Simulation summary

Q: What does r²SCAN give for Na2PbSnF6 in R3?
A: The shear modulus G is 8.4 GPa and the Young's modulus E is 22.5 GPa.

Q: What does HSE give for Bi₃O₂S₂Cl in I4mm?
A: The theoretical smallest valence-to-conduction band separation at the same k-point is 1.25 eV.

Q: What does PBEsol, at 300 K with vibrations give for TmHg₂Zn in Fm3̄m?
A: The V(300 K) from PBEsol including phonons is 20.53 Å^3/atom.

Q: What does r²SCAN give for KOsO₃N in Cc?
A: The total magnetic moment per atom is 0.00 μB/atom.